According to HSE06 ΔSCF on r²SCAN+rVV10 geometries, a C atom (in CF2; bonded to 2 F, and to O and Si of the surface) of reacted CF2 (turned into CHF2O (with OH from the slab, on Si)) on (0001) surface of α-quartz (SiO₂) with 9.7 geminal silanol groups per nm² (adsorbed at a surface density of 0.70 × 10¹⁴ per cm²) (remark: not checked against measurements; other products may be lower) has a C 1s core-level shift with respect to C bound to 2 F atoms in gaseous CF₂ of -2.36 eV.
At the r²SCAN ΔSCF on r²SCAN+rVV10 geometries level, a C atom (bonded to O and Mo; C-O 1.14 Å, C-Mo 2.11 Å; one of 2 alike) of intact adsorbed Mo(CO)6 on clean Si(100)-p(2×2) with buckled dimers (adsorbed at a surface density of 0.85 × 10¹⁴ per cm²) (remark: not checked against measurements; at best metastable, as a reacted form is lower; less sure, as electrons probably drifted into a level that the hole pulls down) shows a core-level C 1s binding-energy shift (relative to C bonded to O and Mo in gaseous hexacarbonylmolybdenum) of -0.95 eV and a final-state (screening) part of the C 1s shift (relative to C bonded to O and Mo in gaseous hexacarbonylmolybdenum) of -1.50 eV.
According to PBEsol ΔSCF on r²SCAN+rVV10 geometries, a C atom (bonded to 3 H and C; one of 2 alike) of intact adsorbed AlMe2(OiPr) on bare Ru(0001) (coverage 0.99 per nm²) (remark: not checked against measurements; at best metastable, as a reacted form is lower) has a core-level C 1s binding-energy shift (relative to C bonded to 3 H and C in gaseous AlMe2(OiPr), after adding the adsorbate-free surface's work function) of -0.48 eV.
According to HSE06 ΔSCF on r²SCAN+rVV10 geometries, a C atom (bonded to 2 O and C) of intact adsorbed acetic acid on monoclinic HfO₂(1̄11) hydroxylated to 2.3 bridged and 2.3 terminal OH groups/nm² (adsorbed at a surface density of 0.76 × 10¹⁴ per cm²) (remark: not checked against measurements; at best metastable, as a reacted form is lower; less sure, as electrons probably drifted into a level that the hole pulls down) has a C 1s BE shift (reference: C attached to C and 2 O in AcOH vapor) of -0.82 eV.
According to HSE06 ΔSCF on r²SCAN+rVV10 geometries, a C atom (in C6H18N3Zr; bonded to 3 H and N; C-N 1.45 Å) of reacted ZrCp(NMe2)3 (split into C6H18N3Zr (on Al and O) and C5H5 (on Al)) on bare α-Al₂O₃ (0001) substrate (adsorbed at a surface density of 0.73 × 10¹⁴ per cm²) (remark: not checked against measurements; other products may be lower) has a ΔE_B(C 1s) vs. gas-phase CpZr[N(CH3)2]3 (C bonded to 3 H and N) of -0.76 eV.